Simulation summary

compound, case, method, remark, quadrupole coupling C_Q of ¹⁷O [MHz], field-gradient asymmetry η
underdense amorphous InGaZnO4 of density 5.24 g/cm³, "O atom (bonded to 1 In, 1 Ga and 1 Zn at 1.82 to 2.17 Å), defect-free, quenched sample 3", DFT-r2SCAN, such values missed their lab check; a learned potential made the glass, 4.27, 0.09